compound	space group	functional	shear modulus G [GPa]	modulus of elasticity in tension [GPa]
CuAl5	P4/mmm	r²SCAN	41	110